Formula & Symmetry & System & Theory & Remark & Result \\
\hline
beta-N$_4$Si$_3$ & - & Hf-Mg pair (Hf$_\text{Si}$–Mg$_\text{Si}$), M$_{tot}$ = 0 μ_B at q = 0, M$_{tot}$ = 1 μ_B at q = -1 & HISS & this method missed its lab check & charge-state transition level (0/1−) referenced to the VBM 1.20 eV; charge-state transition level (0/1−) under the CBM 5.42 eV \\
otherwise adsorbate-free InAs(110) surface & - & reaction AsH2* → AsH* + H* (decomposition of an adsorbed fragment; the group's H moves to a surface As atom that is three or more bonds from its site) at two bonded surface atoms (In-AsH2 and As-H), cell cross-section 1.57 nm² parallel to the surface & ωB97M-V//r2SCAN+rVV10 & r2SCAN+rVV10 missed its lab check on barriers; a higher saddle may lie on the way; the surface rearranged as it relaxed & ΔE‡ 1.71 eV; reverse reaction barrier 0.63 eV \\
Er-substituted m-phase ZrO$_2$ (P21/c) with an Er cation fraction of 6.25% and a compensating O-vacancy fraction of 1.56% & - & in-plane lattice fixed to the polar phase's (001) plane at -2% biaxial strain, most stable orientation of this phase, one Zr$_{30}$Er$_2$O$_{63}$ special quasirandom structure & GGA-PBEsol & not checked against measurements & relative energy with respect to the ferroelectric Pca2_1 film -28.1 meV per formula unit \\
the gas-phase ion-pair formation e⁻ + Sc(NEtMe)2(OH) → Sc(NEtMe)2⁺ (rearranged) + OH⁻ + e⁻ & - & - & r2SCAN-D4//ωB97X-D3(BJ) & not checked against measurements & thermochemical onset at 0 K 8.57 eV \\
TiSi$_2$O$_6$ (amorphous) & - & one Cl2 molecule, guest in the most stable position of one cell, its centre 2.7 Å from the nearest atom of the empty glass, nearest guest–host pair Cl–Ti at 2.76 Å & r2SCAN on r2SCAN+rVV10 geometries & not checked against measurements; a learned potential made the glass; bonds of the glass change; for the intact gas, which may also react with the glass; counted from a lower form of the glass & solution energy (relative to the free gas, negative if bound) 0.49 eV \\
amorphous In-Ga-Zn-O (In:Ga:Zn = 3:2:1) & - & Ga atom (bonded to 4 O; 2.40 Å from the defect) at an O vacancy holding two H (charge +2; as one H on metal and a hydroxyl; the missing O was bonded to 1 In, 1 Ga and 1 Zn; nearest metals Zn at 1.9 Å, Ga at 1.9 Å, In at 2.3 Å, Ga at 3.3 Å and In at 3.7 Å) & LAK on r2SCAN geometries & such values missed their lab check; a learned potential made the glass & ⁷¹Ga NMR quadrupolar coupling parameter C_Q -19.7 MHz \\
Mo(C$_6$H$_6$)(CO)$_3$* → Mo(C$_6$H$_6$)(CO)$_2$* + CO* on NH-precovered Mo(110) (9.1 NH/nm²) & - & 1.75 nm² of surface per periodic cell & RPBE//rev-vdW-DF2 & the layer rearranges into a lower form than its reference; the barrier may be too high, as the path starts above the reactants' lowest state; counts from the reactant's rearranged layer; the top may be too high, as its layer is in a higher form than the reactant's & forward activation barrier from the adsorbed reactant 1.22 eV \\
corundum (Al$_2$O$_3$) & - & Ca-Si pair (Ca$_\text{Al}$–Si$_\text{Al}$), C1-symmetric defect with net charge -2 & RPBE at r2SCAN's lattice & - & mean separation of the defect's silicon atom from 2 neighbouring oxygen atoms 1.696 Å \\
Ge(100)-(2×1), with one OH and one H on each dimer, and every OH on the same side of the row & - & reacted HBr (split into Br (with no bond to the surface) and H (on O)), coverage 0.78 per nm² & r2SCAN on r2SCAN+rVV10 geometries & other products may be lower & adsorbate-induced vacuum level shift relative to the adsorbate-free surface 0.26 eV \\
OH-terminated α-cristobalite SiO$_2$(101) bearing 4.9 single Si–OH groups per square nanometer & - & Sb atom (in C8H23OSb2Si2; bonded to O and Sb, and to O of the surface) of the adsorbed product of the step O-Sb(OEt)2* + Sb(SiMe3)3 → O-Sb(OEt)(Sb(SiMe3)2)* + SiMe3(OEt) (earlier: Sb(OEt)3 binds at O-H and loses OEt as EtOH), adsorbate coverage of 0.61 per nm² & r2SCAN on r2SCAN+rVV10 geometries & the product may have lower forms & Bader charge on Sb in the ground state 1.34 e \\
the reaction CH3NHC* → CH2NHC* + H* on Co/Si-terminated CoSi2(110) & - & - & rev-vdW-DF2 & not checked against measurements & reaction energy at infinite separation of the adsorbed species 0.26 eV \\
F adsorbed on clean Si(111)-2×2 (adatom and rest-atom structure), 5.2 atoms/nm² & - & reaction 1/2 F2(g) → F(surface), simulation cell with a 1.53 nm² cross-section parallel to the surface & rev-vdW-DF2//r2SCAN+rVV10 & r2SCAN+rVV10 missed its lab check on metals; a rebuilt layer, which a real surface needn't reach & mean differential reaction energy over the range from zero to this coverage -4.52 eV; incremental reaction energy, averaged from 3.9 per nm² up to this coverage -4.36 eV \\
Fe2 cluster on Cu(111) & - & most stable structure located, not reacted with the substrate & r2SCAN+rVV10 & this method missed its lab check & E$_b$ = [n E$_{adatom}$/slab − E$_{cluster}$/slab − (n − 1) E$_{slab}$]/n 0.17 eV; ΔE for detaching one adatom to infinite separation on the surface 0.34 eV; formation energy per atom relative to the bulk metal 1.70 eV; binding energy per atom relative to free atoms (positive = bound) 3.19 eV \\
CdTe & F$\bar{4}$3m & Te vacancy at the Te core of the 30° Shockley partial, b = 1/6⟨112⟩, ξ ∥ ⟨110⟩, slip plane (111), lowest-energy core configuration found, one defect every 18.5 Å along the line & HSE06 on r2SCAN geometries & not checked against measurements & most stable charge state at the dislocation core with the Fermi level 57% of the way up the gap 2 e; ground-state charge of the defect in bulk material away from the dislocation, Fermi level 57% of the gap above the valence band edge 2 e; charge transition level ε(+2/0) in the bulk, relative to the VBM 1.12 eV \\
tetragonal O$_3$SrTi & I4/mcm & Cr-for-Ti substitution, charge -1, spin 3/2, about C1 symmetry, nucleus: O with 1 Ti at 1.87 Å, 1 Cr at 1.98 Å and 3 Sr at 2.67 to 2.76 Å, 1.98 Å from the atom with the most spin, mean of 3 alike & PBEsol on HSE06 geometries & some of the distortion may be the host's own; its structure isn't quite that of the measured centre & ¹⁷O Fermi contact term 2.87 MHz; anisotropic ¹⁷O hyperfine coupling constant b (A∥ = a + 2b) 0.83 MHz; oxygen-17 quadrupole coupling constant (QCC) -1.67 MHz; Voronoi spin population of the atom 0.021 electrons \\
BP & F-43m & C on P's site at the coherent twin boundary on (111), a rotation twin, charge -1, relative to its site in the bulk on the polar fault's lower-energy side & HSE06 on r2SCAN geometries (VASP) & not checked against measurements; uncertain by about 0.005 eV from the potential step across the fault & site energy at 1.0 Å from the fault center toward the cation face (hexagonal stacking) 0.072 eV; site energy E$_{site}$ in cubic (ABC) stacking at a distance of 1.6 Å from the central plane of the fault in the anion-face direction 0.042 eV; segregation energy in a cubic-stacked layer 3.6 Å from the fault centre towards the cation face 0.006 eV \\
the gas-phase abstraction PtCl2(CO)2 + GeH3 → PtCl(CO)2 + GeH3Cl & - & - & ωB97X-D3(BJ) & - & ΔS$_r$(T = 298 K, P = 1 bar) 25.8 J/(mol K); change in zero-point energy on reaction 3.3 kJ/mol \\
amorphous InGaO_x (In/Ga = 1/1) & - & O atom (bonded to 2 In and 1 Ga; 3.01 Å from the defect) at interstitial H (charge -1; as H on metal; nearest metals Ga at 1.5 Å, In at 2.0 Å, In at 2.8 Å, Ga at 3.1 Å and In at 3.5 Å) & r²SCAN & such values missed their lab check; a learned potential made the glass; usually not the lowest form at this charge & ¹⁷O quadrupolar coupling constant C_Q 5.46 MHz; η$_Q$ 0.34 \\
a-InGaZnO$_4$ with 6.9 surface OH sites per nm² & - & band of the bend of OH bonded to Ga and In (the lower in wavenumber of 2 such; one mode per cell) at the reacting site before the step O-H* + Si(OEt)4 → O-Si(OEt)3* + EtOH, cell covering 1.2 square nanometres & GGA-PBEsol & not checked against measurements; one small patch, and a learned potential made the glass; less sure, as it couples to atoms that were held; rough, from few k-points & absolute IR intensity A per cell (E ∥ surface, both directions summed) 35 km/mol \\
Zn-doped anatase TiO$_2$ (1 Zn substituting for Ti and 1 interstitial Zn per 16 formula units) & - & minimum-energy arrangement among those tried, cell and ions relaxed to zero stress, Pmm2 & DD-PBE0 on r2SCAN+rVV10 geometries & not checked against measurements; functionals give different space groups & calculated band-gap energy 3.33 eV \\
amorphous In-Ga-Zn oxide (In:Ga:Zn = 2:3:1) & - & O atom (bonded to 1 In and 2 Ga at 1.84 to 2.08 Å), defect-free, quenched sample 5 & LAK on r2SCAN geometries & such values missed their lab check; a learned potential made the glass & ¹⁷O quadrupolar coupling constant C_Q 2.84 MHz \\
amorphous In-Zn oxide (In:Zn = 1:5) & - & O atom (neighbours Zn at 1.94 Å (which has 4 O), Zn at 2.02 Å (4 O), In at 2.11 Å (5 O), In at 2.31 Å (5 O); 2.4 Å from the defect) at an O vacancy (charge +2; the missing O was bonded to 2 In and 2 Zn; nearest metals Zn at 2.3 Å, Zn at 2.4 Å, In at 2.4 Å, In at 2.7 Å and Zn at 2.9 Å) & r2SCAN with a full core hole & such values missed their lab check; a learned potential made the glass & O K-edge XAS onset shift vs. the same atom in the defect-free structure 0.04 eV; O K-edge absorption centroid shift relative to the same atom without the defect -0.31 eV \\
SiCl$_2$OH_ads → SiClOH_ads + Cl_ads on silicon-terminated Mo$_5$Si$_3$(110) & - & - & r2SCAN+rVV10//rev-vdW-DF2 & not checked against measurements & reaction energy at infinite separation of the adsorbed species -0.46 eV \\
reaction Ru(CH3)Cp(CO)2* → RuCp(CO)2* + CH3* on Ru(0001) precovered with 6.3 CH3 per nm² & - & 1.59 nm² of surface per periodic cell & harmonic transition-state theory on optB88-vdW//rev-vdW-DF2 & the same calculation in rev-vdW-DF2 missed its lab check on clean surfaces' barriers; the layer rearranges into a higher form than its reference, and a lower one may exist; the search may have missed a lower arrangement of the layer; may be too fast, as any rise to the separated fragments isn't counted & log₁₀ of the forward rate constant k$_f$ (s⁻¹) at 200 °C 3.9; log₁₀ of the forward rate constant k$_f$ (s⁻¹) at 300 °C 5.4; log₁₀ of the forward rate constant k$_f$ (s⁻¹) at 400 °C 6.5 \\
interstitial H in the near-interface region of the Al$_2$O$_3$/In$_{0.5}$Ga$_{0.5}$As(110) system & - & 0.3 Å into the amorphous Al2O3 from interface 2, the lower (110) face of In0.5Ga0.5As against Al2O3, bonded to 1 As at charge +1, bonded to 1 As at charge -1 & TASK & one site in one model; one charge is only metastable; includes a wider rearrangement of the stack; the same calculation in HSE06 missed its lab check & thermodynamic charge transition level ε(0/-1) referenced to the In$_{0.5}$Ga$_{0.5}$As valence band maximum 1.15 eV \\
amorphous In-Ga-Zn-O (In:Ga:Zn = 1:2:1) & - & O atom (of a hydroxyl; neighbours Ga at 1.96 Å (which has 5 O), Ga at 2.22 Å (5 O), In at 2.29 Å (4 O); H at 0.972 Å; 0.97 Å from the defect) at interstitial H (charge -1; as a hydroxyl; nearest metals Ga at 2.5 Å, Ga at 2.5 Å, Ga at 2.8 Å, In at 2.8 Å and In at 3.0 Å) & r2SCAN ΔSCF & a learned potential made the glass; it may ionize in a larger cell; metals trap two of the electrons, and in HSE06 such forms are almost never as stable as charge +1; includes a lasting rearrangement of the glass; without the cell's charged background, about 0.2 eV higher per unit of positive charge & XPS chemical shift ΔE$_b$ of the O 1s level relative to its mean in the defect-free film 1.63 eV \\
AlN & - & Mg-vacancy pair (Mg$_\text{Al}$–V$_\text{Al}$), q = -1, S = 3/2, approximate Cs symmetry & r2SCAN on HSE06 geometries & - & total net spin on aluminum atoms 0.01 electrons; total net spin on magnesium atoms 0.00 electrons; total net spin on nitrogen atoms 2.99 electrons \\
HfF4(-111) & - & reaction HfH2* + F* + H2(g) → HfH3* + HF(g) at a top Hf atom (originally bonded to 6 F), 1.78 nm² cell & HSE06-D3(BJ)//r2SCAN+rVV10 & not checked against measurements & reaction energy of the ligand's uptake 1.79 eV \\
monoclinic (P21/c) ZrO2 with Al on 6.25% of the cation sites and Cl on 3.12% of the anion sites & - & stress-free, one quasi-random Zr30Al2O62Cl2 cell & r²SCAN & not checked against measurements & smallest pseudocubic lattice constant 5.169 Å; b$_{pc}$ (a$_{pc}$ ≤ b$_{pc}$ ≤ c$_{pc}$) 5.173 Å; maximum pseudocubic lattice parameter 5.405 Å \\
B$_2$Zr & P6/mmm & migration of the Cd interstitial & r²SCAN & - & Bader charge on Cd at the saddle point -0.30 e; local magnetic moment on Cd in the transition state 0 Bohr magnetons; relaxation volume at the saddle point 29.2 Å³; minimum Cd-B distance at the transition state 1.91 Å; minimum Cd-Zr distance at the transition state 2.37 Å \\
a-In$_2$O$_3$ & - & O atom (bonded to 4 In; 3.27 Å from the defect) at an O vacancy (charge 0; the missing O was bonded to 4 In; nearest metals In at 1.9 Å, In at 2.1 Å, In at 2.3 Å, In at 2.8 Å and In at 3.9 Å) & HSE06 on r2SCAN geometries & such values missed their lab check; a learned potential made the glass; the structure isn't a minimum in HSE06; it may ionize in a larger cell & ¹⁷O quadrupolar coupling constant C_Q -2.51 MHz \\
OZn & - & Re-for-Zn substitution, q = +2, S = 3/2, approximate Cs symmetry & HSE & - & total net spin on oxygen atoms 0.65 electrons; total net spin on rhenium atoms 2.25 electrons; total net spin on zinc atoms 0.10 electrons \\